Simulation summary

| crystal | symmetry | system | theory | remark | result |
|---|---|---|---|---|---|
| SrIn2P2 | R-3m | Zn substituting for In, 1 in 14 | HSE06 | doubtful | substitution energy 0.66 eV |
| Cr2Fe | No. 69 | - | r²SCAN | - | heat of formation 0.26 eV per atom |
| HfTi7S8 | No. 187 | - | PET-OMAD-S (machine-learned potential) | - | Θ_D (elastic) 593.6 K |
| HfTa2N | P4/nmm | Zr substituting for Hf, 1 in 8 | BEEF-vdW | doubtful: it includes the strain energy of another functional's geometry | substitution energy -0.10 eV |